[binary-encounter-Bethe (BEB) theory on Hartree-Fock orbitals with an ωB97M-V threshold] gaseous VOF, name: fluorooxovanadium (remark: not checked against measurements; Hartree-Fock's electronic state may differ from DFT's): electron-impact total ionization cross section (TICS) at 70 eV = 5.78 Å², electron-impact total ionization cross section (TICS) at 100 eV = 6.01 Å², electron-impact total ionization cross section (TICS) at 200 eV = 5.35 Å², electron-impact total ionization cross section (TICS) at 500 eV = 3.47 Å², electron-impact total ionization cross section (TICS) at 1000 eV = 2.20 Å²
[binary-encounter-Bethe (BEB) theory on Hartree-Fock orbitals with an ωB97M-V threshold] gaseous thd, name: the neutral radical of the 2,2,6,6-tetramethyl-3,5-heptanedionato ligand (remark: not checked against measurements): electron-impact total ionization cross section (TICS) at 70 eV = 27.3 Å², electron-impact total ionization cross section (TICS) at 100 eV = 27.2 Å², electron-impact total ionization cross section (TICS) at 200 eV = 22.2 Å², electron-impact total ionization cross section (TICS) at 500 eV = 13.2 Å², electron-impact total ionization cross section (TICS) at 1000 eV = 8.09 Å²
[binary-encounter-Bethe (BEB) theory on Hartree-Fock orbitals with an ωB97M-V threshold] gaseous SiCl2(C2H4), name: dichloro(ethylene)silicon (remark: not checked against measurements): electron-impact total ionization cross section (TICS) at 70 eV = 13.9 Å², electron-impact total ionization cross section (TICS) at 100 eV = 13.3 Å², electron-impact total ionization cross section (TICS) at 200 eV = 10.3 Å², electron-impact total ionization cross section (TICS) at 500 eV = 5.94 Å², electron-impact total ionization cross section (TICS) at 1000 eV = 3.56 Å²
[binary-encounter-Bethe (BEB) theory on Hartree-Fock orbitals with an ωB97M-V threshold] gaseous MnI(CO)4, name: tetracarbonyliodomanganese (remark: not checked against measurements; its ionization threshold is unsure; Hartree-Fock's electronic state may differ from DFT's): electron-impact total ionization cross section (TICS) at 70 eV = 17.2 Å², electron-impact total ionization cross section (TICS) at 100 eV = 17.3 Å², electron-impact total ionization cross section (TICS) at 200 eV = 14.6 Å², electron-impact total ionization cross section (TICS) at 500 eV = 9.07 Å², electron-impact total ionization cross section (TICS) at 1000 eV = 5.65 Å²
[binary-encounter-Bethe (BEB) theory on Hartree-Fock orbitals with an ωB97M-V threshold] gaseous Mg(thd)2, name: bis(2,2,6,6-tetramethyl-3,5-heptanedionato)magnesium (remark: not checked against measurements): electron-impact total ionization cross section (TICS) at 70 eV = 59.1 Å², electron-impact total ionization cross section (TICS) at 100 eV = 58.4 Å², electron-impact total ionization cross section (TICS) at 200 eV = 47.2 Å², electron-impact total ionization cross section (TICS) at 500 eV = 28.0 Å², electron-impact total ionization cross section (TICS) at 1000 eV = 17.1 Å²
[binary-encounter-Bethe (BEB) theory on Hartree-Fock orbitals with an ωB97M-V threshold] gaseous AlMe2(OMe), name: methoxodimethylaluminium (remark: not checked against measurements): electron-impact total ionization cross section (TICS) at 70 eV = 13.1 Å², electron-impact total ionization cross section (TICS) at 100 eV = 12.7 Å², electron-impact total ionization cross section (TICS) at 200 eV = 10.1 Å², electron-impact total ionization cross section (TICS) at 500 eV = 5.91 Å², electron-impact total ionization cross section (TICS) at 1000 eV = 3.58 Å²
[binary-encounter-Bethe (BEB) theory on Hartree-Fock orbitals with an ωB97M-V threshold] gaseous AsI2, name: arsenic diiodide (remark: not checked against measurements): electron-impact total ionization cross section (TICS) at 70 eV = 14.1 Å², electron-impact total ionization cross section (TICS) at 100 eV = 12.7 Å², electron-impact total ionization cross section (TICS) at 200 eV = 9.14 Å², electron-impact total ionization cross section (TICS) at 500 eV = 4.96 Å², electron-impact total ionization cross section (TICS) at 1000 eV = 2.91 Å²
[binary-encounter-Bethe (BEB) theory on Hartree-Fock orbitals with an ωB97M-V threshold] gaseous AgO, name: silver monoxide (remark: not checked against measurements; Hartree-Fock's electronic state may differ from DFT's): electron-impact total ionization cross section (TICS) at 70 eV = 6.45 Å², electron-impact total ionization cross section (TICS) at 100 eV = 6.58 Å², electron-impact total ionization cross section (TICS) at 200 eV = 5.73 Å², electron-impact total ionization cross section (TICS) at 500 eV = 3.67 Å², electron-impact total ionization cross section (TICS) at 1000 eV = 2.31 Å²
[binary-encounter-Bethe (BEB) theory on Hartree-Fock orbitals with an ωB97M-V threshold] gaseous InEt2Cl, name: chlorodiethylindium (remark: not checked against measurements): electron-impact total ionization cross section (TICS) at 70 eV = 18.3 Å², electron-impact total ionization cross section (TICS) at 100 eV = 17.8 Å², electron-impact total ionization cross section (TICS) at 200 eV = 14.2 Å², electron-impact total ionization cross section (TICS) at 500 eV = 8.41 Å², electron-impact total ionization cross section (TICS) at 1000 eV = 5.13 Å²
[binary-encounter-Bethe (BEB) theory on Hartree-Fock orbitals with an ωB97M-V threshold] gaseous Bi(vinyl)3, name: trivinylbismuth (remark: not checked against measurements): electron-impact total ionization cross section (TICS) at 70 eV = 19.6 Å², electron-impact total ionization cross section (TICS) at 100 eV = 18.6 Å², electron-impact total ionization cross section (TICS) at 200 eV = 14.3 Å², electron-impact total ionization cross section (TICS) at 500 eV = 8.18 Å², electron-impact total ionization cross section (TICS) at 1000 eV = 4.90 Å²
[binary-encounter-Bethe (BEB) theory on Hartree-Fock orbitals with an ωB97M-V threshold] gaseous PH2I, name: iodophosphine (remark: not checked against measurements): electron-impact total ionization cross section (TICS) at 70 eV = 9.58 Å², electron-impact total ionization cross section (TICS) at 100 eV = 8.75 Å², electron-impact total ionization cross section (TICS) at 200 eV = 6.35 Å², electron-impact total ionization cross section (TICS) at 500 eV = 3.47 Å², electron-impact total ionization cross section (TICS) at 1000 eV = 2.04 Å²
[binary-encounter-Bethe (BEB) theory on Hartree-Fock orbitals with an ωB97M-V threshold] gaseous GeHBr, name: bromogermylene (remark: not checked against measurements): electron-impact total ionization cross section (TICS) at 70 eV = 8.27 Å², electron-impact total ionization cross section (TICS) at 100 eV = 7.57 Å², electron-impact total ionization cross section (TICS) at 200 eV = 5.50 Å², electron-impact total ionization cross section (TICS) at 500 eV = 3.01 Å², electron-impact total ionization cross section (TICS) at 1000 eV = 1.77 Å²
[binary-encounter-Bethe (BEB) theory on Hartree-Fock orbitals with an ωB97M-V threshold] gaseous Sr(OH)2, name: dihydroxostrontium (remark: not checked against measurements): electron-impact total ionization cross section (TICS) at 70 eV = 7.80 Å², electron-impact total ionization cross section (TICS) at 100 eV = 7.63 Å², electron-impact total ionization cross section (TICS) at 200 eV = 6.16 Å², electron-impact total ionization cross section (TICS) at 500 eV = 3.68 Å², electron-impact total ionization cross section (TICS) at 1000 eV = 2.24 Å²
[binary-encounter-Bethe (BEB) theory on Hartree-Fock orbitals with an ωB97M-V threshold] gaseous GaMe3(C2H4), name: (ethylene)trimethylgallium (remark: not checked against measurements): electron-impact total ionization cross section (TICS) at 70 eV = 17.6 Å², electron-impact total ionization cross section (TICS) at 100 eV = 17.1 Å², electron-impact total ionization cross section (TICS) at 200 eV = 13.5 Å², electron-impact total ionization cross section (TICS) at 500 eV = 8.06 Å², electron-impact total ionization cross section (TICS) at 1000 eV = 4.95 Å²
[binary-encounter-Bethe (BEB) theory on Hartree-Fock orbitals with an ωB97M-V threshold] gaseous SnCl2(NEt2), name: dichloro(diethylamido)tin (remark: not checked against measurements): electron-impact total ionization cross section (TICS) at 70 eV = 22.3 Å², electron-impact total ionization cross section (TICS) at 100 eV = 21.5 Å², electron-impact total ionization cross section (TICS) at 200 eV = 16.7 Å², electron-impact total ionization cross section (TICS) at 500 eV = 9.63 Å², electron-impact total ionization cross section (TICS) at 1000 eV = 5.79 Å²
[binary-encounter-Bethe (BEB) theory on Hartree-Fock orbitals with an ωB97M-V threshold] gaseous WHCl4, name: tetrachlorohydridotungsten (remark: not checked against measurements; Hartree-Fock's electronic state may differ from DFT's): electron-impact total ionization cross section (TICS) at 70 eV = 16.3 Å², electron-impact total ionization cross section (TICS) at 100 eV = 15.8 Å², electron-impact total ionization cross section (TICS) at 200 eV = 12.4 Å², electron-impact total ionization cross section (TICS) at 500 eV = 7.19 Å², electron-impact total ionization cross section (TICS) at 1000 eV = 4.34 Å²
[binary-encounter-Bethe (BEB) theory on Hartree-Fock orbitals with an ωB97M-V threshold] gaseous MoEtCl3, name: trichloro(ethyl)molybdenum (remark: not checked against measurements; Hartree-Fock's electronic state may differ from DFT's): electron-impact total ionization cross section (TICS) at 70 eV = 18.6 Å², electron-impact total ionization cross section (TICS) at 100 eV = 18.1 Å², electron-impact total ionization cross section (TICS) at 200 eV = 14.3 Å², electron-impact total ionization cross section (TICS) at 500 eV = 8.34 Å², electron-impact total ionization cross section (TICS) at 1000 eV = 5.04 Å²
[binary-encounter-Bethe (BEB) theory on Hartree-Fock orbitals with an ωB97M-V threshold] gaseous AlCl(OH), name: chloro(hydroxo)aluminium (remark: not checked against measurements): electron-impact total ionization cross section (TICS) at 70 eV = 7.74 Å², electron-impact total ionization cross section (TICS) at 100 eV = 7.44 Å², electron-impact total ionization cross section (TICS) at 200 eV = 5.82 Å², electron-impact total ionization cross section (TICS) at 500 eV = 3.38 Å², electron-impact total ionization cross section (TICS) at 1000 eV = 2.04 Å²
[binary-encounter-Bethe (BEB) theory on Hartree-Fock orbitals with an ωB97M-V threshold] gaseous ZnMeEt, name: ethyl(methyl)zinc (remark: not checked against measurements): electron-impact total ionization cross section (TICS) at 70 eV = 11.7 Å², electron-impact total ionization cross section (TICS) at 100 eV = 11.4 Å², electron-impact total ionization cross section (TICS) at 200 eV = 9.28 Å², electron-impact total ionization cross section (TICS) at 500 eV = 5.71 Å², electron-impact total ionization cross section (TICS) at 1000 eV = 3.57 Å²
[binary-encounter-Bethe (BEB) theory on Hartree-Fock orbitals with an ωB97M-V threshold] gaseous RuBr4, name: ruthenium tetrabromide (remark: not checked against measurements; Hartree-Fock's electronic state may differ from DFT's): electron-impact total ionization cross section (TICS) at 70 eV = 19.5 Å², electron-impact total ionization cross section (TICS) at 100 eV = 18.5 Å², electron-impact total ionization cross section (TICS) at 200 eV = 14.3 Å², electron-impact total ionization cross section (TICS) at 500 eV = 8.18 Å², electron-impact total ionization cross section (TICS) at 1000 eV = 4.91 Å²
[binary-encounter-Bethe (BEB) theory on Hartree-Fock orbitals with an ωB97M-V threshold] gaseous Si(OtBu)2, name: bis(tert-butoxo)silicon (remark: not checked against measurements): electron-impact total ionization cross section (TICS) at 70 eV = 26.1 Å², electron-impact total ionization cross section (TICS) at 100 eV = 25.7 Å², electron-impact total ionization cross section (TICS) at 200 eV = 20.6 Å², electron-impact total ionization cross section (TICS) at 500 eV = 12.2 Å², electron-impact total ionization cross section (TICS) at 1000 eV = 7.42 Å²
[binary-encounter-Bethe (BEB) theory on Hartree-Fock orbitals with an ωB97M-V threshold] gaseous CH2=CMeCOOMe, name: methyl methacrylate (remark: not checked against measurements): electron-impact total ionization cross section (TICS) at 70 eV = 13.6 Å², electron-impact total ionization cross section (TICS) at 100 eV = 13.6 Å², electron-impact total ionization cross section (TICS) at 200 eV = 11.2 Å², electron-impact total ionization cross section (TICS) at 500 eV = 6.79 Å², electron-impact total ionization cross section (TICS) at 1000 eV = 4.17 Å²
[binary-encounter-Bethe (BEB) theory on Hartree-Fock orbitals with an ωB97M-V threshold] gaseous RuO2I2, name: diiododioxoruthenium (remark: not checked against measurements; its ionization threshold is unsure; Hartree-Fock's electronic state may differ from DFT's): electron-impact total ionization cross section (TICS) at 70 eV = 15.4 Å², electron-impact total ionization cross section (TICS) at 100 eV = 14.9 Å², electron-impact total ionization cross section (TICS) at 200 eV = 11.8 Å², electron-impact total ionization cross section (TICS) at 500 eV = 6.94 Å², electron-impact total ionization cross section (TICS) at 1000 eV = 4.22 Å²
[binary-encounter-Bethe (BEB) theory on Hartree-Fock orbitals with an ωB97M-V threshold] gaseous Rh(hfac), name: (hexafluoroacetylacetonato)rhodium (remark: not checked against measurements; Hartree-Fock's electronic state may differ from DFT's; a ground state's spin is unsure): electron-impact total ionization cross section (TICS) at 70 eV = 19.3 Å², electron-impact total ionization cross section (TICS) at 100 eV = 20.4 Å², electron-impact total ionization cross section (TICS) at 200 eV = 18.4 Å², electron-impact total ionization cross section (TICS) at 500 eV = 12.0 Å², electron-impact total ionization cross section (TICS) at 1000 eV = 7.57 Å²